{"compound": "4H-silicon carbide", "system": "Co incorporated on the Si sublattice (Co_Si), 4H polytype, charge -2, spin 3/2, on the hexagonal site of Si, about C3v symmetry, nucleus: C with 3 Si at 1.82 Å and 1 Co at 2.03 Å, 2.03 Å from the atom with the most spin", "method": "HSE06 hybrid DFT", "principal ¹³C hyperfine value (smallest in size) [MHz]": -1.07, "principal ¹³C hyperfine value (middle in size) [MHz]": -1.07, "principal ¹³C hyperfine value (largest in size) [MHz]": 3.98, "core-polarization part of the isotropic ¹³C hyperfine coupling [MHz]": -0.52}